| Formula | Case | Theory | Remark | Precursor-state adsorption energy before reaction (negative = bound) [eV] | Energy of the product relative to the separated reactants [eV] |
|---|---|---|---|---|---|
| H/Si(110) surface, H-covered everywhere but the reaction site | reaction H2O(g) → OH* + H* (dissociative adsorption) at two bonded surface atoms (bare Si and bare Si), 1.25 nm² supercell | HSE06-D3(BJ)//r2SCAN+rVV10 with a ωB97M-V cluster correction | not checked against measurements | -0.97 | -2.87 |